With r2SCAN+rVV10, we obtain for a free-standing (-111) slab of monoclinic (P21/c) ZrO2 with 5 cation layers (44 Å² surface cell, 3 NH3 added to each of the top and bottom faces) (remark: not checked against measurements) an average bond length in cation layer 1 from the surface (averaged over both surfaces) of 2.157 Å, an average bond length in cation layer 2 from the surface (averaged over both surfaces) of 2.142 Å and an average bond length in cation layer 3 from the surface (averaged over both surfaces) of 2.141 Å.
Calculations on a free-standing (-111) slab of monoclinic (P21/c) HfO2 with 5 cation layers (uncovered surfaces, 2×1 periodic cell) with r2SCAN+rVV10 (remark: not checked against measurements) yield an average bond length in cation layer 1 from the surface (averaged over both surfaces) of 2.106 Å, an average bond length in cation layer 2 from the surface (averaged over both surfaces) of 2.125 Å and an average bond length in cation layer 3 from the surface (averaged over both surfaces) of 2.124 Å.
Calculations on a free-standing (101) film of 5 cation layers cut from tetragonal (P42/nmc) Hf0.5Zr0.5O2 (indexed on a 3.6 × 3.6 × 5.2 Å cell, Hf and Zr in alternate planes, at +1.5% biaxial strain, bare) with r2SCAN+rVV10 (remark: not checked against measurements; it may have no barrier to the lower form; only metastable) yield a mean nearest-neighbor cation–anion distance in cation layer 1 from the polarization's positive face of 2.123 Å, a mean nearest-neighbor cation–anion distance in cation layer 2 from the polarization's positive face of 2.142 Å, a mean nearest-neighbor cation–anion distance in cation layer 3 from the polarization's positive face of 2.148 Å, a mean nearest-neighbor cation–anion distance in cation layer 4 from the polarization's positive face of 2.137 Å and a mean nearest-neighbor cation–anion distance in cation layer 5 from the polarization's positive face of 2.117 Å.
With r2SCAN+rVV10, we obtain for an unsupported slab model of β-Ga2O3(100) built from 6 cation layers of the C2/m crystal (bare slab, lateral cell dimensions optimized, areas based on the original cut, indices in the 12.2 × 3.0 × 5.8 Å basis) (remark: not checked against measurements) an average bond length in cation layer 1 from the surface (averaged over both surfaces) of 1.913 Å, an average bond length in cation layer 2 from the surface (averaged over both surfaces) of 1.923 Å and an average bond length in cation layer 3 from the surface (averaged over both surfaces) of 1.926 Å.
With r2SCAN+rVV10, we obtain for the 6-cation-layer unsupported (112) slab of anatase TiO2 (space group I41/amd) (relaxed in-plane lattice parameters, as-cut surface areas, clean surfaces) (remark: not checked against measurements) an average bond length in cation layer 1 from the surface (averaged over both surfaces) of 1.856 Å, an average bond length in cation layer 2 from the surface (averaged over both surfaces) of 1.941 Å and an average bond length in cation layer 3 from the surface (averaged over both surfaces) of 1.946 Å.